Calculated properties

According to derived from the RPA on a second structure type (on r²SCAN's orbitals), zincblende lithium bromide (type: rock salt) has a magnitude of the RPA total-energy difference relative to the rocksalt (B1) phase of 4 meV per atom.
According to derived from the RPA on a second structure type (on r²SCAN's orbitals), lithium chloride [P6₃mc] (type: rock salt) has a magnitude of the RPA total-energy difference relative to the rocksalt (B1) phase of 5 meV per atom.
At the derived from the RPA on a second structure type (on r²SCAN's orbitals) level, zinc-blende LiI [F-43m] (type: rock salt) shows a magnitude of the RPA total-energy difference relative to the rocksalt (B1) phase of 11 meV per atom.